Simulation summary

Formula & Symmetry & System & Theory & Remark & Result \\
\hline
2nd Si-N scission intermediate (Si nitride model cluster: Si(NHSiH$_{3}$)$_{2}$(NH$_{2}$)-NHSiH$_{3}$, etchant: H$_{3}$PO$_{4}$, solvent: water) & - & 3 further explicit waters, etchant at 1 mol/L, associative path; at this point: adduct & B3LYP-D4/C-PCM & - & Si-N distance (bond to the leaving group) 2.002 Å; Si-O distance (new bond) 1.666 Å; angle between the new bond and the bond to the leaving group 86 degrees \\
gas-phase electron–WHF$_{2}$ collision process yielding the WHF⁺ fragment ion, a neutral F atom and 2 free electrons & - & - & PBE0-D3(BJ)//ωB97X-D3(BJ) & not checked against measurements; a ground state's spin is unsure & thermochemical threshold energy at 0 K 14.10 eV \\
polar orthorhombic hafnium dioxide & Pca2$_{1}$, orthorhombic & In substituting for Hf (In$_\text{Hf}$), in its lowest form at each charge & DD-r²SCAN & not checked against measurements & lowest principal value of the elastic dipole (positive if it expands the crystal) (charge -1, Fermi level at the valence band top) 2.9 eV; middle principal value of the elastic dipole (positive if it expands the crystal) (charge -1, Fermi level at the valence band top) 6.3 eV; highest principal value of the elastic dipole (positive if it expands the crystal) (charge -1, Fermi level at the valence band top) 6.6 eV \\
SiO$_{2}$ on polar Al$_{0.25}$Ga$_{0.75}$N surfaces & - & Si atom (bonded to 4 O at 1.59 to 1.64 Å; 6.0 Å into the amorphous SiO2 from the interface at the N face (000-1) of Al0.25Ga0.75N) in a stack & HSE06 ΔSCF & atoms' shifts narrowly missed their lab check; one small model of the interface; the frozen core made Si's shifts 12% too large in test molecules & core-level Si 2p binding-energy shift (relative to the mean line inside the amorphous SiO2) -0.14 eV \\
reaction SbOF(g) + e⁻ → SbO⁺(g) + F⁻(g) + e⁻ & - & - & B2GP-PLYP-D3(BJ)//ωB97X-D3(BJ) & not checked against measurements & thermochemical threshold energy at 0 K 9.23 eV \\
vapor-phase oxidative addition (OA) step RhCl(PF3) + N2H4 → Rh(NH2)2Cl(PF3) & - & - & ωB97X-D3(BJ) & - & Hirshfeld charge on the Rh in the first reactant 0.35 e; N-N distance (reacting bond in the second reactant) 1.42 Å; N-N Mayer bond order (reacting bond in the second reactant) 1.08; Hirshfeld charge on the N at the reaction site in the second reactant -0.23 e \\
silicon & - & Sb-vacancy complex (Va$_\text{Si}$–Sb$_\text{Si}$), charge 0, spin 1/2, about Cs symmetry, nucleus: Si with 3 Si at 2.34 to 2.35 Å and 1 Sb at 2.59 Å, 6.02 Å from the atom with the most spin & DFT-HSE06 & the ground state is unsure; the isotropic part lacks core polarization & isotropic ²⁹Si hyperfine coupling a -16.6 MHz; axial ²⁹Si hyperfine coupling b (A∥ = a + 2b) -4.99 MHz \\
methylated a-SiO$_{2}$ (SiOCH model) with 2.8 Si-CH$_{3}$ and 1.4 OH per nm² & - & reaction O-H* + Ru(tmm)(CO)3 → O-Ru(CO)3(tmm·H)* (Ru(tmm)(CO)3 = tricarbonyl(trimethylenemethane)ruthenium), 1.45 nm² cell & ωB97M-V//r²SCAN+rVV10 & not checked against measurements; one patch of a glass that a learned potential made; the slab may have a lower form & reaction energy (from the separated reactants to the adsorbed products) -0.89 eV \\
the reaction Ru(dmbd)(CO)3(g) + 2 CH3CH(CH3)OH(g) → Ru(s) + 2 CH3C(CH3)O(g) + 2 CH3CCH(g) + 3 HCHO(g) & - & dmbd: 2,3-dimethylbutadiene & optB88-vdW//rev-vdW-DF2 & this method missed its lab check, putting depositions too far uphill & electronic reaction energy 6.84 eV; reaction free energy with each gas at 1 bar (200 °C) 3.09 eV; reaction free energy with each gas at 1 bar (300 °C) 2.42 eV; reaction free energy with each gas at 1 bar (400 °C) 1.75 eV \\
one Zr atom on free-standing pristine monolayer 1H-MoTe2 & - & at its deepest site & r²SCAN+rVV10 & - & distance from the sheet's mid-plane 0.00 Å; Bader charge of Zr 1.50 e; Hirshfeld moment of Zr 0.00 μB; net spin moment 0 μB; shortest Zr-Mo distance 2.61 Å; shortest Zr-Te distance 2.73 Å \\
Ni$_{2}$CaGe$_{2}$ & I4/mmm, tetragonal & - & TASK & not checked against measurements & Fermi surface area summed over both spins 30.9 Å⁻²; mean Fermi velocity 6.03 ×10⁵ m/s; density of states at the Fermi level 0.547 states/(eV atom) \\
a-InGaZnO (In:Ga:Zn = 1:1:2) & - & Zn atom (bonded to 4 O; 2.77 Å from the defect) at interstitial H (charge +1; as a hydroxyl; nearest metals Ga at 2.4 Å, Zn at 2.5 Å, Zn at 2.6 Å, Zn at 2.8 Å and Ga at 2.9 Å) & LAK on r²SCAN geometries & such values missed their lab check; a learned potential made the glass & quadrupole coupling C_Q of ⁶⁷Zn 11.7 MHz \\
interstitial H in amorphous In-Ga oxide (In:Ga = 2:1) & - & 180-atom sample no. 8, Fermi level at the conduction band minimum, against ½H2 & DD-PBE0 & a learned potential made the glass; not checked against measurements; includes a lasting rearrangement of the glass & formation energy at the most stable site (charge -1, as a hydroxyl beside two trapped electrons) 0.14 eV \\
gaseous SiH2I2 & - & name: diiodosilane & ωB97M-V//ωB97X-D3(BJ) & - & vertical ionization energy 9.58 eV \\
bare W(110) versus amorphous Si3N4 with 4.3 NH2 and 4.3 NH per nm² & - & initial uptake of HfCl4 after the inhibitor trichloro(propyl)silane (100 Pa; a full layer wherever it stays), precursor at 10 Pa & transition-state theory on rev-vdW-DF2//r²SCAN+rVV10 (no better than guessing on published processes) & this method missed its lab check on sticking probabilities; first steps on ideal surfaces, not a film's selectivity; one patch of a glass that a learned potential made; the slab has a lower form; this approach missed its lab check on selectivity; uptake on Si3N4 may be too high; uptake on W(110) is rough & log10 of the uptake rate on W(110) over that on Si3N4 (150 °C) 24.1; log10 of the uptake rate on W(110) over that on Si3N4 (250 °C) 20.4 \\
single N-for-O substitution in an amorphous oxide with cation composition In:Ga:Zn = 4:2:3 & - & Fermi level at the conduction band minimum, against ½N2 and ½O2 & HSE06 (relaxed in HSE06) & a learned potential made the glass; not checked against measurements, and a related check on crystals missed & standard deviation over sites of the formation energy (charge +1) 0.31 eV; standard deviation over sites of the formation energy (charge 0) 0.22 eV; standard deviation over sites of the formation energy (charge -1) 0.32 eV \\
gaseous NS & - & name: nitrogen monosulfide & ωB97M-V without VV10//ωB97X-D3(BJ) & not checked against measurements & mean static electronic polarizability 3.84 Å³ \\
TiSi2 & Fddd & Mo on Ti's site, rich limits set by the pure elements or spontaneous vacancies, ignoring other compounds & DFT-r2SCAN & not checked against measurements & solution energy (Ti-rich, Mo from bulk Mo) 0.13 eV; solution energy (Si-rich, Mo from bulk Mo) -1.46 eV \\
the reaction MoONCl* + H* → MoON* + HCl* on Mo/N-terminated β-Mo2N(001) & - & - & harmonic transition-state theory on r²SCAN+rVV10//rev-vdW-DF2 & the same calculation in rev-vdW-DF2 missed its lab check on barriers; only an estimate, as no saddle converged & log10 of the forward rate constant in s⁻¹ (200 °C, per site at unit coverages) -15.4; log10 of the forward rate constant in s⁻¹ (300 °C, per site at unit coverages) -10.4; log10 of the forward rate constant in s⁻¹ (400 °C, per site at unit coverages) -6.9; log10 of the backward rate constant in s⁻¹ (300 °C, per site at unit coverages) 10.4 \\
gaseous CoHCl2 & - & name: dichlorohydridocobalt & ωB97M-V//ωB97X-D3(BJ) & - & ground-state spin multiplicity 3 \\
amorphous ZrO$_{2}$ on an amorphous Al$_{2}$O$_{3}$ substrate & - & O atom (bonded to 3 Al at 1.77 to 2.04 Å and 1 Zr at 2.76 Å; 2.4 Å from the defect's centre; 1.6 Å into the amorphous Al2O3 from the interface) at an O vacancy (charge +2; 0.3 Å into the amorphous Al2O3 from the interface) in a stack & HSE06 ΔSCF & atoms' shifts narrowly missed their lab check; one small model of the interface; includes a wider rearrangement of the stack; atoms move off their sites; the defect has rebonded away from its first site; not converged with the cell's size & core-level O 1s binding-energy shift (relative to the same atom without the defect) 0.34 eV \\
charge-compensated Ni-doped tetragonal Hf$_{0.5}$Zr$_{0.5}$O$_{2}$ (P42/nmc) with Ni on 6.25% of cation sites and vacancies on 3.12% of O sites & - & stress-free, one quasi-random Hf15Zr15Ni2O62 cell & r²SCAN+rVV10 & - & volume per cation site 32.99 Å³; net spin moment of the cell (from a start with parallel spins) 4 μB \\
NH$_{3}$ adsorbed on a (111) rhodium surface already carrying 1.3 acetylacetonate groups per square nanometer & - & 1.57 nm² cell, acac: acetylacetonate & r²SCAN+rVV10//rev-vdW-DF2 & the same calculation in rev-vdW-DF2 missed its lab check on clean surfaces; the slab's lower magnetic state isn't used & adsorption energy (negative if bound) -1.43 eV \\
(2×2) phase of fcc-site O on Ir(111) at 1/4 ML coverage & - & surface O atom (bonded to Ir, and to C and Al of the adsorbate; 0.9 Å above the adsorbate-free surface's top heavy atom) beside reacted AlMe2(OiPr) (split into C4H10AlO (on Ir and O) and CH3 (on O)), coverage 0.98 per nm² & r²SCAN ΔSCF on r²SCAN+rVV10 geometries & its lab check passed, but had no case like this; other products may be lower & core-level O 1s binding energy (from the Fermi level, calibrated to one measured line) 531.10 eV \\